First-principles data

Crystal, Case, Functional, Remark, Result
a-In–Ga–Zn–O with cation ratio In:Ga:Zn = 4:2:3, nearest metal to an H on metal at interstitial H (charge -1), r²SCAN ΔSCF, "not checked against measurements; a learned potential made the glass; without the cell's charged background, about 0.2 eV higher per unit of positive charge; some sites include a lasting rearrangement of the glass; most sites probably have a lower form", "ΔE_B(Zn 2p) relative to the Zn average in the defect-free film (minimum of 7 Zn sites) -0.35 eV; Zn 2p BE shift vs. the defect-free film's Zn mean (highest of 7 sites occupied by Zn) 0.15 eV; chemical shift of the Zn 2p binding energy with respect to its average in the defect-free film, averaged over the 4 Zn atoms bound to 3 O and 1 H 0.09 eV; chemical shift of the Zn 2p binding energy with respect to its average in the defect-free film, averaged over the 3 Zn atoms bound to 4 O and 1 H -0.19 eV"
amorphous In-Ga-Zn oxide (In:Ga:Zn = 2:1:1), "Zn atom (neighbours O at 1.89, 1.96, 1.97 and 2.04 Å; nearest metal In at 3.05 Å), defect-free, quenched sample 7", LAK ΔSCF on r²SCAN geometries, not checked against measurements; a learned potential made the glass, Zn 2p BE shift vs. mean Zn BE of the defect-free film -0.41 eV
a-In–Ga–Zn–O with cation ratio In:Ga:Zn = 1:1:2, "Zn atom (neighbours O at 1.93, 1.94, 1.96 and 2.11 Å; nearest metal Ga at 2.89 Å), melt-quench model no. 4, without defects", HSE06 ΔSCF on r²SCAN geometries, not checked against measurements; a learned potential made the glass, Zn 2p BE shift vs. mean Zn BE of the defect-free film -0.38 eV
amorphous InGaZnO4 (cooled at 270 K/ps), "Zn atom (neighbours O at 1.92, 1.94 and 2.03 Å; H at 1.59 Å; nearest metal Zn at 2.82 Å; 1.59 Å from the defect) at interstitial H (charge -1; as H on metal; nearest metals Zn at 1.6 Å, In at 1.8 Å, Zn at 3.0 Å, Ga at 3.2 Å and In at 3.3 Å)", r²SCAN ΔSCF, "not checked against measurements; a learned potential made the glass; usually not the lowest form at this charge; includes a lasting rearrangement of the glass; without the cell's charged background, about 0.2 eV higher per unit of positive charge", Zn 2p BE shift vs. mean Zn BE of the defect-free film -0.68 eV